## Ca2BiO2(AsO4) (Cmc21)
HSE06 results
calculated minimum direct band gap: 4.58 eV